Relaxed structures from a DFT study of interstitial H near the interface of pseudomorphic Ge on Si(001)

They can include metastable forms and reference structures, such as a clean host or a free molecule. Learned potentials proposed many of the starting structures, and made any amorphous part.

A periodic cell (Ge240HSi240, net moment 1 μB), relaxed in HSE06:
481
Lattice="12.174 12.174 0 -12.174 12.174 0 0 0 33.8162" pbc="T T T"
Ge -0.609 1.823 0.695
Ge -1.826 5.475 0.696
Ge 1.827 6.692 0.696
Ge -6.694 7.907 0.694
Ge 5.479 7.911 0.697
Ge -3.041 9.124 0.694
Ge 9.131 9.129 0.697
Ge 0.617 10.339 0.689
Ge -7.912 11.56 0.695
Ge 4.262 11.562 0.698
Ge -4.259 12.777 0.695
Ge 7.913 12.78 0.698
Ge -0.607 13.997 0.696
Ge -9.129 15.213 0.695
Ge 3.044 15.213 0.697
Ge -5.478 16.431 0.696
Ge 6.697 16.432 0.697
Ge -1.825 17.65 0.696
Ge 1.823 18.857 0.688
Ge 0.608 22.518 0.696
Ge 0.015 12.166 2.15
Ge 1.208 20.679 2.148
Ge -1.218 3.649 2.161
Ge 2.435 4.865 2.159
Ge -2.433 7.3 2.163
Ge 1.22 8.517 2.162
Ge -7.304 9.731 2.156
Ge 4.87 9.736 2.163
Ge -3.649 10.95 2.156
Ge 8.521 10.953 2.164
Ge 12.171 12.17 2.16
Ge -8.523 13.385 2.158
Ge 3.654 13.388 2.163
Ge -4.867 14.604 2.158
Ge 7.306 14.606 2.162
Ge -1.215 15.825 2.16
Ge 2.435 17.039 2.161
Ge -6.086 18.258 2.159
Ge 6.088 18.257 2.162
Ge -2.435 19.476 2.161
Ge -3.042 3.041 3.624
Ge 0.609 4.256 3.62
Ge 4.26 5.479 3.618
Ge -4.26 6.691 3.622
Ge -0.605 7.905 3.622
Ge 3.045 9.127 3.625
Ge -5.476 10.339 3.615
Ge 6.695 10.344 3.625
Ge -1.808 11.547 3.599
Ge 10.347 11.563 3.624
Ge -10.349 12.776 3.617
Ge 1.828 12.78 3.624
Ge -6.694 13.991 3.614
Ge 5.481 13.996 3.622
Ge -3.041 15.214 3.616
Ge 0.609 16.432 3.623
Ge 4.262 17.644 3.621
Ge -4.261 18.868 3.62
Ge -0.611 20.084 3.623
Ge 3.037 21.277 3.598
Ge -9.757 10.922 5.047
Ge -2.404 13.376 5.048
Ge 1.214 2.429 5.08
Ge -3.652 4.866 5.086
Ge 0.003 6.08 5.086
Ge 3.653 7.3 5.087
Ge -4.869 8.517 5.083
Ge 7.304 8.518 5.087
Ge -1.213 9.732 5.08
Ge 2.437 10.954 5.085
Ge -6.085 12.165 5.075
Ge 6.088 12.171 5.085
Ge 9.739 13.389 5.086
Ge 1.219 14.607 5.086
Ge -7.303 15.821 5.07
Ge 4.871 15.82 5.084
Ge -3.649 17.042 5.08
Ge 0 18.258 5.084
Ge 3.651 19.469 5.08
Ge -1.219 21.911 5.085
Ge -0.608 1.824 6.548
Ge 3.045 3.048 6.532
Ge -1.824 5.473 6.547
Ge -6.695 7.9 6.543
Ge -3.039 9.12 6.543
Ge 9.129 9.129 6.549
Ge 0.61 10.344 6.546
Ge -7.927 11.51 6.498
Ge 4.262 11.565 6.548
Ge -4.22 12.749 6.501
Ge 7.914 12.78 6.548
Ge -0.609 13.998 6.546
Ge 3.045 15.215 6.548
Ge -5.484 16.438 6.534
Ge 6.697 16.428 6.547
Ge -1.828 17.652 6.548
Ge 1.826 18.866 6.546
Ge 0.609 22.518 6.546
Ge 1.829 6.691 6.551
Ge 5.478 7.909 6.551
Ge -8.581 13.329 7.929
Ge -4.79 14.596 7.932
Ge -1.22 3.647 8.011
Ge 2.425 4.857 8.014
Ge -2.432 7.297 8.01
Ge 1.218 8.521 8.012
Ge -7.306 9.724 8.005
Ge 4.871 9.74 8.012
Ge -3.644 10.946 8.006
Ge 8.522 10.955 8.012
Ge 0.002 12.173 8.008
Ge 12.173 12.172 8.01
Ge 3.653 13.39 8.012
Ge 7.304 14.604 8.012
Ge -1.219 15.827 8.01
Ge 2.435 17.042 8.01
Ge -6.073 18.258 8.014
Ge 6.087 18.252 8.01
Ge -2.432 19.479 8.01
Ge 1.216 20.692 8.008
Ge -6.59 13.667 9.202
Ge 0.599 4.265 9.479
Ge 4.238 5.545 9.458
Ge -4.255 6.674 9.47
Ge -0.609 7.914 9.474
Ge 3.034 9.163 9.474
Ge -5.465 10.304 9.462
Ge 6.695 10.352 9.475
Ge -1.822 11.561 9.47
Ge 10.348 11.562 9.476
Ge -10.35 12.775 9.48
Ge 1.822 12.796 9.474
Ge 5.478 14.001 9.475
Ge -3.04 15.215 9.481
Ge 9.131 15.209 9.476
Ge 0.606 16.441 9.473
Ge 4.26 17.651 9.474
Ge -4.257 18.88 9.479
Ge -0.609 20.089 9.475
Ge 3.043 21.297 9.47
H -7.002 14.911 10.207
Ge 1.213 2.438 10.931
Ge -3.649 4.858 10.94
Ge -0.005 6.092 10.942
Ge 3.637 7.348 10.949
Ge -4.862 8.49 10.94
Ge 7.304 8.53 10.942
Ge -1.218 9.739 10.939
Ge -9.744 10.947 10.934
Ge 2.427 10.979 10.944
Ge 6.087 12.177 10.939
Ge -2.427 13.387 10.934
Ge 9.74 13.387 10.94
Ge 1.216 14.619 10.937
Ge 4.869 15.827 10.938
Ge -3.651 17.051 10.932
Ge -0.002 18.265 10.937
Ge 3.651 19.476 10.938
Ge -1.219 21.912 10.938
Ge -6.065 12.105 10.956
Ge -7.411 16.156 11.211
Ge -0.609 1.826 12.403
Ge -1.829 5.48 12.405
Ge 1.817 6.707 12.406
Ge -6.699 7.913 12.402
Ge 5.478 7.928 12.406
Ge -3.045 9.132 12.401
Ge 9.13 9.134 12.405
Ge 0.604 10.356 12.403
Ge -7.928 11.569 12.4
Ge 4.259 11.576 12.403
Ge -4.253 12.796 12.399
Ge 7.912 12.785 12.403
Ge -0.608 14.006 12.402
Ge 3.042 15.223 12.402
Ge 6.693 16.437 12.401
Ge -1.826 17.655 12.403
Ge 1.824 18.872 12.402
Ge 0.605 22.522 12.403
Ge 2.962 3.057 12.481
Ge -5.42 16.497 12.485
Ge 0 0.002 13.865
Ge -1.218 3.655 13.866
Ge 2.393 4.905 13.91
Ge -6.09 6.089 13.865
Ge 6.098 6.142 13.913
Ge -2.437 7.309 13.867
Ge 1.211 8.533 13.868
Ge -7.306 9.744 13.863
Ge 4.867 9.752 13.868
Ge -3.655 10.962 13.862
Ge 8.52 10.96 13.866
Ge -0.003 12.18 13.866
Ge -8.518 13.389 13.879
Ge 3.65 13.399 13.866
Ge -4.872 14.605 13.88
Ge 7.301 14.612 13.865
Ge -1.22 15.829 13.865
Ge 2.433 17.047 13.865
Ge -2.437 19.482 13.867
Ge 1.217 20.698 13.864
Ge -3.046 3.046 15.325
Ge 4.257 5.488 15.336
Ge -4.264 6.699 15.325
Ge -0.614 7.92 15.33
Ge -9.132 9.135 15.324
Ge 3.042 9.135 15.327
Ge -5.481 10.354 15.323
Ge 6.695 10.357 15.33
Ge -1.83 11.573 15.325
Ge 10.346 11.569 15.326
Ge -10.353 12.785 15.331
Ge 1.825 12.787 15.325
Ge -6.698 14.005 15.339
Ge 5.476 14.007 15.327
Ge -3.042 15.224 15.331
Ge 0.607 16.438 15.325
Ge 4.258 17.655 15.326
Ge -0.609 20.09 15.325
Ge 0.577 4.276 15.362
Ge -4.246 18.904 15.362
Ge 1.214 2.439 16.798
Ge -3.656 4.873 16.791
Ge -0.019 6.105 16.816
Ge 3.648 7.314 16.799
Ge -4.872 8.526 16.789
Ge 7.308 8.549 16.817
Ge -1.222 9.747 16.793
Ge -9.74 10.959 16.794
Ge 2.432 10.961 16.792
Ge -6.088 12.174 16.796
Ge 6.084 12.182 16.794
Ge -2.437 13.396 16.794
Ge 9.738 13.395 16.792
Ge 1.215 14.612 16.791
Ge -7.308 15.835 16.799
Ge 4.866 15.831 16.793
Ge -3.653 17.051 16.797
Ge -0.002 18.264 16.79
Ge 3.651 19.483 16.79
Ge -1.218 21.917 16.791
Si -0.613 1.829 18.199
Si 3.04 3.048 18.201
Si -1.842 5.487 18.208
Si 1.822 6.703 18.203
Si -6.698 7.918 18.195
Si 5.476 7.921 18.203
Si -3.048 9.136 18.197
Si 9.137 9.147 18.21
Si 0.606 10.353 18.196
Si -7.915 11.569 18.199
Si 4.258 11.57 18.197
Si -4.263 12.788 18.199
Si 7.912 12.788 18.197
Si -0.61 14.004 18.198
Si 3.04 15.221 18.196
Si -5.48 16.441 18.2
Si 6.693 16.439 18.196
Si -1.826 17.657 18.199
Si 1.825 18.873 18.195
Si 0.607 22.525 18.197
Si -1.221 3.656 19.549
Si -6.089 6.092 19.548
Si -7.306 9.742 19.549
Si -3.655 10.961 19.55
Si -0.002 12.178 19.549
Si 3.65 13.395 19.548
Si 7.303 14.614 19.548
Si 2.433 17.047 19.548
Si 1.215 20.698 19.548
Si -0.003 0.003 19.55
Si 2.432 4.875 19.551
Si 6.084 6.092 19.551
Si -2.445 7.313 19.556
Si 1.214 8.529 19.552
Si 4.866 9.746 19.552
Si 8.524 10.969 19.557
Si -8.523 13.395 19.55
Si -4.872 14.613 19.551
Si -1.218 15.83 19.551
Si -2.436 19.483 19.55
Si -3.046 3.047 20.908
Si 0.606 4.264 20.907
Si 4.259 5.482 20.908
Si -4.268 6.701 20.912
Si -0.612 7.917 20.908
Si -9.132 9.133 20.906
Si 3.04 9.136 20.91
Si -5.481 10.351 20.907
Si 6.695 10.353 20.908
Si -1.828 11.568 20.906
Si 10.349 11.573 20.914
Si -10.35 12.785 20.907
Si 1.825 12.786 20.907
Si -6.698 14.004 20.908
Si 5.477 14.003 20.905
Si -3.045 15.22 20.907
Si 0.608 16.438 20.907
Si 4.259 17.655 20.905
Si -4.262 18.873 20.907
Si -0.61 20.09 20.907
Si 1.215 2.438 22.263
Si -3.654 4.873 22.264
Si -0.002 6.09 22.263
Si 3.65 7.308 22.264
Si -4.875 8.526 22.266
Si 7.303 8.525 22.263
Si -1.22 9.742 22.264
Si -9.741 10.959 22.262
Si 2.433 10.961 22.266
Si -6.089 12.177 22.263
Si 6.086 12.178 22.264
Si -2.436 13.394 22.262
Si 9.739 13.398 22.268
Si 1.216 14.611 22.263
Si -7.306 15.83 22.264
Si 4.869 15.829 22.262
Si -3.653 17.047 22.263
Si -0.001 18.264 22.263
Si 3.651 19.48 22.262
Si -1.219 21.916 22.264
Si -0.609 1.83 23.621
Si 3.042 3.046 23.619
Si -1.828 5.48 23.619
Si 1.824 6.698 23.619
Si -6.699 7.916 23.621
Si 5.477 7.915 23.619
Si -3.046 9.132 23.62
Si 9.129 9.132 23.619
Si 0.607 10.35 23.62
Si -7.915 11.567 23.619
Si 4.26 11.568 23.62
Si -4.262 12.784 23.619
Si 7.912 12.785 23.62
Si -0.61 14.002 23.619
Si 3.043 15.219 23.619
Si -5.479 16.437 23.619
Si 6.694 16.436 23.619
Si -1.827 17.654 23.619
Si 1.826 18.871 23.62
Si 0.608 22.524 23.619
Si -0.001 0.002 24.975
Si -1.218 3.655 24.976
Si 2.433 4.871 24.975
Si -6.088 6.088 24.975
Si 6.086 6.089 24.975
Si -2.436 7.306 24.975
Si 1.216 8.523 24.975
Si -7.307 9.741 24.977
Si 4.869 9.741 24.975
Si -3.654 10.958 24.976
Si 8.52 10.958 24.975
Si -0.001 12.176 24.976
Si -8.524 13.393 24.975
Si 3.652 13.393 24.976
Si -4.871 14.61 24.975
Si 7.303 14.61 24.975
Si -1.218 15.827 24.975
Si 2.434 17.045 24.975
Si -2.436 19.479 24.975
Si 1.217 20.697 24.976
Si -3.044 3.044 26.331
Si 0.608 4.263 26.333
Si 4.26 5.479 26.331
Si -4.262 6.696 26.331
Si -0.61 7.914 26.332
Si -9.132 9.131 26.333
Si 3.043 9.131 26.331
Si -5.48 10.348 26.332
Si 6.695 10.349 26.332
Si -1.828 11.565 26.331
Si 10.347 11.566 26.331
Si -10.349 12.783 26.332
Si 1.825 12.784 26.331
Si -6.697 14 26.331
Si 5.478 14.001 26.332
Si -3.044 15.217 26.331
Si 0.608 16.435 26.331
Si 4.26 17.653 26.331
Si -4.261 18.87 26.331
Si -0.609 20.087 26.331
Si 1.217 2.436 27.688
Si -3.653 4.869 27.688
Si 0 6.088 27.688
Si 3.652 7.305 27.687
Si -4.87 8.521 27.688
Si 7.304 8.522 27.686
Si -1.218 9.739 27.687
Si -9.741 10.957 27.688
Si 2.434 10.957 27.687
Si -6.088 12.174 27.688
Si 6.086 12.174 27.688
Si -2.436 13.39 27.686
Si 9.738 13.392 27.688
Si 1.217 14.609 27.688
Si -7.305 15.827 27.687
Si 4.869 15.826 27.687
Si -3.653 17.044 27.687
Si -0.001 18.261 27.687
Si 3.651 19.478 27.687
Si -1.218 21.913 27.687
Si -0.609 1.826 29.043
Si 3.043 3.043 29.044
Si -1.826 5.477 29.043
Si 1.826 6.695 29.043
Si -6.696 7.911 29.044
Si 5.479 7.912 29.042
Si -3.043 9.129 29.043
Si 9.13 9.13 29.043
Si 0.609 10.347 29.043
Si -7.914 11.564 29.044
Si 4.261 11.564 29.044
Si -4.261 12.781 29.044
Si 7.912 12.782 29.043
Si -0.609 13.998 29.043
Si 3.044 15.217 29.044
Si -5.478 16.434 29.044
Si 6.695 16.433 29.043
Si -1.827 17.651 29.043
Si 1.826 18.869 29.044
Si 0.608 22.522 29.044
Si -0.001 -0.001 30.4
Si -1.218 3.651 30.4
Si 2.434 4.869 30.4
Si -6.087 6.085 30.399
Si 6.087 6.086 30.399
Si -2.434 7.303 30.399
Si 1.218 8.521 30.399
Si -7.305 9.737 30.4
Si 4.871 9.737 30.398
Si -3.652 10.955 30.4
Si 8.521 10.956 30.399
Si 0.001 12.172 30.4
Si -8.522 13.39 30.4
Si 3.652 13.39 30.4
Si -4.87 14.607 30.4
Si 7.304 14.608 30.4
Si -1.219 15.823 30.398
Si 2.435 17.042 30.399
Si -2.436 19.477 30.399
Si 1.217 20.695 30.4
Si -3.044 3.042 31.757
Si 0.609 4.259 31.757
Si 4.261 5.476 31.757
Si -4.26 6.692 31.755
Si -0.608 7.91 31.756
Si 3.047 9.127 31.754
Si -5.478 10.344 31.756
Si 6.696 10.347 31.758
Si -1.825 11.563 31.757
Si 10.347 11.564 31.757
Si -10.348 12.78 31.757
Si 1.827 12.78 31.757
Si -6.696 13.997 31.756
Si 5.478 13.998 31.758
Si -3.043 15.215 31.757
Si 0.608 16.429 31.753
Si 4.261 17.649 31.756
Si -4.261 18.868 31.757
Si -0.609 20.085 31.756
Si 3.043 21.302 31.757
Si 1.217 2.433 33.108
Si -3.652 4.867 33.109
Si 0 6.085 33.109
Si 3.653 7.302 33.108
Si -4.868 8.517 33.106
Si 7.305 8.521 33.109
Si -1.215 9.735 33.107
Si -9.74 10.954 33.108
Si 2.441 10.952 33.104
Si -6.087 12.171 33.107
Si 6.087 12.172 33.111
Si -2.433 13.389 33.108
Si 9.738 13.389 33.109
Si 1.218 14.606 33.108
Si -7.304 15.823 33.107
Si 4.87 15.824 33.11
Si -3.652 17.042 33.109
Si -0.003 18.254 33.102
Si 3.652 19.474 33.107
Si -1.218 21.911 33.108
